DFT results

* orthorhombic TaNi5 in Cmmm: PBEsol calculated electronic band gap 0.00 eV
* tetragonal Sc2PdAu in P4/mmm: PBEsol lowest ω_opt(Γ) (< 0 if imaginary) 72.43 cm⁻¹
* tetragonal RhPd8 in I4/mmm: HSEsol density of electronic states g(E) within roughly 0.4 eV on either side of the Fermi level 1.289 states/eV per atom
* rhombohedral BaPdNiZn(11-20) slab in R3m, d_slab = 8.6 Å: N12 density of electronic states g(E) within roughly 0.2 eV on either side of the Fermi level 0.531 states/eV per atom
* tetragonal BaMgAu(101) slab in P4/nmm, d_slab = 7.9 Å: r2SCAN density of electronic states g(E) within roughly 0.2 eV on either side of the Fermi level 0.685 states/eV per atom
* tetragonal TaZnAl2 in P4/mmm, tantalum-site tin (Sn(Ta)), substitution level 1/8: HISS density of electronic states g(E) within roughly 0.4 eV on either side of the Fermi level 0.295 states/eV per atom
* hexagonal TaMo3S6Se2 in P-6m2, neutral sulfur vacancy defect (Vac(S)) (site 2 of 3), 48-atom simulation cell: rVV10 density of electronic states g(E) within roughly 0.4 eV on either side of the Fermi level 0.284 states/eV per atom
* ε-Fe2N-type W2C, tungsten-site gold (Au(W)), substitution level 1/18: r2SCAN+SOC density of electronic states g(E) within roughly 0.4 eV on either side of the Fermi level 0.451 states/eV per atom
* orthorhombic Ti6CrMn3Ir2 in Amm2: PBEsol formation energy per atom -0.53 eV per atom
* tetragonal LaAu4(001) slab in I4/mmm, d_slab = 9.7 Å: HISS (remark: doubtful: it includes the strain energy of another functional's geometry) E_surf 0.84 J/m^2
* LaAg3Al2 in P6/mmm, Si substituting for Al, 1 in 12: PBEsol ΔE_sub 0.31 eV
* monoclinic HfZr2Se3Te3 in Cm, atomically thin sheet, 2-layer-thick film: r2SCAN+SOC density of electronic states g(E) within roughly 0.2 eV on either side of the Fermi level 0.181 states/eV per atom
* Ga6Se5S in Cm, sheet, 2 layers: HISS (remark: doubtful) hole conductivity effective mass (directional harmonic mean) 4.012 mₑ
* triclinic In5Ga2P7 in P1, indium-site lead (Pb(In)) (site 3 of 5), substitution level 1/10: r2SCAN calculated largest energy gap near the Fermi level 0.666 eV, calculated E_LUMO − E_HOMO 0.000 eV
* tetragonal SrNi4P2(001) slab in P42/mnm, d_slab = 8.7 Å: vdW-DF3-opt2 density of electronic states g(E) within roughly 0.2 eV on either side of the Fermi level 0.895 states/eV per atom
* cubic TaCo2In(110) slab in Fm-3m, d_slab = 6.4 Å: PBEsol magnetic moment 0.00 μB per atom
* tetragonal Au4Ag3Al in P4/mmm: r2SCAN formation energy per atom -0.15 eV per atom
* Ti2WNb2C5 in R3m, Sn substituting for Nb (site 2 of 2), 1 in 8: r2SCAN (remark: doubtful: the cells may differ in a second way, such as a distortion that only some of them made, so their differences needn't come from the stated change) density of electronic states g(E) within roughly 0.4 eV on either side of the Fermi level 0.296 states/eV per atom
* In5GaP6 in C2: SevenNet-0 (machine-learned potential) Debye temperature from elastic constants 281.4 K
* tetragonal Hf2ZnIn(110) slab in P4/mmm, d_slab = 10.7 Å: HISS (remark: doubtful: it includes the strain energy of another functional's geometry) E_surf 1.63 J/m^2
* monoclinic HfRuGe in Cc, germanium-site bismuth (Bi(Ge)) (next to 3 Hf and 6 Ru), substitution level 1/12: HISS density of electronic states g(E) within roughly 0.4 eV on either side of the Fermi level 0.207 states/eV per atom
* orthorhombic La3Ga4 in Immm: HSE06 density of electronic states g(E) within roughly 0.4 eV on either side of the Fermi level 0.591 states/eV per atom, Voigt–Reuss–Hill shear modulus 36.97 GPa, polycrystalline Young's modulus (Hill) 90.96 GPa, Poisson's ratio ν_H in the Hill approximation 0.230, longitudinal wave velocity of the polycrystalline aggregate 4.119 km/s, transverse wave speed c_T in a polycrystalline solid 2.438 km/s
* hexagonal RhSn(11-20) slab in P63/mmc, d_slab = 7.8 Å: r2SCAN work function Φ 4.42 eV
* tetragonal Ru7CuAl6 in P4/mmm: PET-OMat-S (machine-learned potential) Voigt–Reuss–Hill shear modulus 91.08 GPa, polycrystalline Young's modulus (Hill) 236.6 GPa, C11 271.1 GPa, C12 159.3 GPa, C13 158.4 GPa, C33 268.2 GPa